In<sub>4</sub>BNP<sub>4</sub> in R3m
functional: PBEsol
V/N: 20 Å3/atom

Zr<sub>2</sub>Zn<sub>3</sub>Al<sub>3</sub> intermetallic in Pmmm, under biaxial strain of -1.5% in the (100) plane
functional: PET-MAD-S 1.6 (machine-learned potential)
V/N: 16 Å3/atom